H interstitial in a TiN(001)/monoclinic HfO2(010)/TiN(001) stack, in monoclinic HfO2, 7.8 Å from the outermost electrode plane at interface 1, 9.4×10¹³ cm⁻²; r²SCAN (remark: one site in one model; only one void was searched; not checked against measurements); defect formation energy for electrons exchanged with the electrode Fermi level, with respect to H2 molecules 0.49 eV